First-principles data

Compound & System & Method & Remark & Result \\
\hline
SiOC(CH3)(CHC(CH3)(O)) on NiSi(111) terminated by both Ni and Si & - & rev-vdW-DF2 & the surface itself rearranges & nearest surface Si distance from adsorbate C 1.98 Å; nearest surface Si distance from adsorbate O 1.68 Å; shortest bond between an Si atom of the adsorbate and an Si atom of the surface 2.31 Å; nearest surface Ni distance from adsorbate Si 2.52 Å; maximum C-C bond length within the adsorbate 1.52 Å; longest intra-adsorbate C-O bond length 1.46 Å \\
adsorbed HCN on Co/Si-terminated CoSi2(110) & - & rev-vdW-DF2 & - & nearest surface Si distance from adsorbate C 1.93 Å; nearest surface Co distance from adsorbate C 2.04 Å; nearest surface Si distance from adsorbate N 1.74 Å; nearest surface Co distance from adsorbate N 2.00 Å; d(C–H) in the adsorbate 1.10 Å; d(C–N) in the adsorbate 1.33 Å \\
CCN* on Si-terminated TaSi2(10-12) & - & rev-vdW-DF2 & the surface itself rearranges & nearest surface Si distance from adsorbate C 1.86 Å; nearest surface Ta distance from adsorbate C 2.28 Å; nearest surface Si distance from adsorbate N 1.81 Å; nearest surface Ta distance from adsorbate N 2.39 Å; C–C bond distance in the adsorbate 1.32 Å; d(C–N) in the adsorbate 1.26 Å \\
CH3CCHC adsorbed on the (010) surface of ScSi with mixed Sc/Si termination (lattice parameters c < a < b) & - & rev-vdW-DF2 & - & nearest surface Si distance from adsorbate C 1.90 Å; nearest surface Sc distance from adsorbate C 2.31 Å; maximum C-C bond length within the adsorbate 1.52 Å; d(C–H) in the adsorbate 1.11 Å \\
adsorbed CH3 on the Si-terminated (011) surface of MnP-type RhSi (axis convention b < a < c) & - & rev-vdW-DF2 & - & nearest surface Si distance from adsorbate C 1.89 Å; d(C–H) in the adsorbate 1.10 Å \\
HCN on Si-terminated hexagonal MoSi2(10-11) & - & rev-vdW-DF2 & - & nearest surface Si distance from adsorbate C 1.86 Å; nearest surface Mo distance from adsorbate C 2.28 Å; nearest surface Si distance from adsorbate N 1.80 Å; nearest surface Mo distance from adsorbate N 2.23 Å; d(C–H) in the adsorbate 1.10 Å; d(C–N) in the adsorbate 1.39 Å \\
CH3C(CH2)N* on Si-terminated Mo3Si(110) & - & rev-vdW-DF2 & - & nearest surface Si distance from adsorbate C 1.94 Å; nearest surface Mo distance from adsorbate C 2.27 Å; nearest surface Si distance from adsorbate N 1.79 Å; nearest surface Mo distance from adsorbate N 2.16 Å; longest intra-adsorbate C-H bond length 1.11 Å; maximum C-C bond length within the adsorbate 1.52 Å \\
cyclo[CH2CH2CHCHCH] adsorbed on Si-terminated C49-TiSi2(021) (axes a < c < b) & - & rev-vdW-DF2 & - & nearest surface Si distance from adsorbate C 1.93 Å; maximum C-C bond length within the adsorbate 1.55 Å \\
adsorbed cyclo[C(CH)CCCHCH] on the Si-terminated PtSi(011) surface (axes b < a < c) & - & rev-vdW-DF2 & - & nearest surface Si distance from adsorbate C 1.87 Å; nearest surface Pt distance from adsorbate C 2.11 Å; longest intra-adsorbate C-H bond length 1.10 Å; maximum C-C bond length within the adsorbate 1.48 Å \\
cyclic surface species [C(CHCH3)CCHCHCH] on the Si termination of NiSi2(111) & - & rev-vdW-DF2 & - & nearest surface Si distance from adsorbate C 1.95 Å; nearest surface Ni distance from adsorbate C 2.16 Å; maximum C-C bond length within the adsorbate 1.52 Å \\
cyclo[C(CH2CH3)(SiI3)CHCHCHCH] adsorbed on Si-terminated IrSi(011) (axes b < a < c) & - & rev-vdW-DF2 & - & nearest surface Si distance from adsorbate C 1.93 Å; nearest surface Ir distance from adsorbate C 2.29 Å; maximum C-C bond length within the adsorbate 1.57 Å; d(C–Si) in the adsorbate 1.95 Å; longest intra-adsorbate Si-I bond length 2.48 Å \\
ring-C6 adsorbed on Ni-terminated δ-Ni2Si(100) (axes b < a < c) & ring-C6: a ring of bare carbon atoms & rev-vdW-DF2 & - & nearest surface Si distance from adsorbate C 1.95 Å; nearest surface Ni distance from adsorbate C 1.92 Å; maximum C-C bond length within the adsorbate 1.54 Å \\